crystal & symmetry & system & method & remark & result \\
\hline
CaMnRhP2 & I-4m2 & (100) surface, 3.9 Å film & MS-B86bl & - & conduction band minimum below the vacuum level 3.11 eV \\
In3Pt2 & P-3m1 & Hg_{In} (11-fold site), site fraction 1/18 & hybrid DFT (HSE06) & - & near-Fermi-level density of states (DOS, window half-width ≈ 0.4 eV) 0.206 states/eV per atom \\
delafossite InAgO2 & R-3m & W_{Ag}, site fraction 1/7 & r2SCAN+rVV10 & doubtful: the run may have ended in a false, metastable or unconverged electronic or spin state & substitution energy E_sub 2.48 eV \\
WV & - & film with its surfaces parallel to the (100) planes, thickness t ≈ 8 Å & BEEF-vdW & - & work function φ 3.98 eV \\
PtSTe & C2/m & neutral S_{Pt}, 36-atom simulation cell & HSE12 & - & near-Fermi-level density of states (DOS, window half-width ≈ 0.4 eV) 0.135 states/eV per atom \\
ordered Hf0.25Ti1.75N & Imm2 & - & hybrid DFT (HSE06) & - & near-Fermi-level density of states (DOS, window half-width ≈ 0.4 eV) 0.348 states/eV per atom \\
Au3BaSi (11-20) & R3m & 13.5 Å thick & DFT (LDA) & doubtful: it includes the strain energy of another functional's geometry & E_surf 1.22 J m-2 \\
Ga2Pd2ScLa & - & film with its surfaces parallel to the (10-10) planes, roughly 12 Å in thickness, outermost Ga sites occupied by Al & optPBE-vdW & - & near-Fermi-level density of states (DOS, window half-width ≈ 0.2 eV) 0.775 states/eV per atom \\
AlLa6Sb2 & P-62m & - & PET-OMAD-S (machine-learned potential) & - & lowest ω_opt(Γ) (< 0 if imaginary) -72.68 1/cm \\
CaRbSb (100) & P4/nmm & 16.0 Å thick & DFT (r2SCAN) & - & conduction band minimum below the vacuum level 2.00 eV \\
Sc2RuZn4 & P4/nmm & - & DFT (LDA) & - & near-Fermi-level density of states (DOS, window half-width ≈ 0.4 eV) 0.309 states/eV per atom \\
ordered FrBr0.4I0.6 (110) & C2/m & 10.1 Å thick & HSE12 & - & IP 6.00 eV \\
SnVS2Se2 & Pm & 2D slab, 2 layers thick & DFT (r2SCAN) & doubtful & spin polarisation in the vicinity of the Fermi level 64.16 % \\
VTaCSe2 & - & sheet & SCAN & doubtful & work function φ 4.92 eV \\
Ga2IrLa5 (010) & Pbam & 18.1 Å thick & SOGGA & - & near-Fermi-level density of states (DOS, window half-width ≈ 0.2 eV) 1.131 states/eV per atom \\
SnPb4Se4Te (010) & Cm & 4.3 Å thick & hybrid DFT (HSE06) & - & IP 4.96 eV \\
Al3Au4La2Si & P-4m2 & Pd_{Au} (site 1 of 3), site fraction 1/16 & WC & - & near-Fermi-level density of states (DOS, window half-width ≈ 0.4 eV) 0.518 states/eV per atom \\
Al3CuSc2YGe2 & Amm2 & - & PET-MAD-S 1.6 (machine-learned potential) & without LO-TO splitting & ω_max(Γ) 345 1/cm \\
BeSe & P-3m1 & S_{Se}, site fraction 1/18 & DFT (LDA) & doubtful: it includes the strain energy of another functional's geometry & substitution energy E_sub -0.66 eV \\
CuNiYLa & Amm2 & - & DFT (PBEsol) & - & lowest ω_opt(Γ) (< 0 if imaginary) 94.29 1/cm \\
Sn2Zn2Ag4S2Te5I & P1 & large pair separation & MACE-MPA-0 (machine-learned potential) & - & binding energy Eb of the defect pair (negative for attraction) 0.011 eV \\
Ga4AlP3As2 & R3m & Cd substituting for Ga (site 1 of 4), 1 in 16 & SCAN+rVV10 & doubtful: the moment doesn't fit the electron count, so bands are partly filled on this k-mesh & total magnetic moment per cell 0.778 Bohr magnetons; largest local spin magnetic moment μ_spin 0.132 Bohr magnetons \\
HfRhCuAl & F-43m & (110) surface, 4.4 Å film & DFT (r2SCAN) & - & E_surf 1.79 J m-2 \\
PtVSe4 & C2/m & - & r2SCAN+D3(BJ) & - & mean interlayer spacing ⟨d⟩ 5.901 Å \\